Calculated properties

Sb substituting for Si (next to 3 Ru, 4 Sc and 2 Ti) in Sc2TiRu3Si3 in Cm (1 in 9) was studied in HISS+SOC, where its density of electronic states g(E) within roughly 0.4 eV on either side of the Fermi level equals 0.246 states/eV per atom.
B_i^0 in Al11Co in P-3m1, #164 (supercell of 48 atoms) was studied in LDA, where its density of electronic states g(E) within roughly 0.4 eV on either side of the Fermi level equals 0.490 states/eV per atom and its largest atomic spin magnetic moment equals 0.000 μB.
W substituting for In in rock-salt InP in Fm-3m (6.25% W) was studied in r2SCAN+SOC, where its density of electronic states g(E) within roughly 0.4 eV on either side of the Fermi level equals 0.344 states/eV per atom.
Within HSE06, Hg_Al (site 3 of 4) in Al4Ga4N7As in Cm, #8 (12.5% Hg substitution) is found to have a density of electronic states g(E) within roughly 0.4 eV on either side of the Fermi level of 0.015 states/eV per atom.